Computed values

[PET-OMat-S (machine-learned potential)] PtCo3Ni (R3m), +0.75% uniaxial strain along [010]: E(ε) − E(0) = 0.619 meV atom⁻¹, axial stress under uniaxial loading (tensile positive) = 2.109 GPa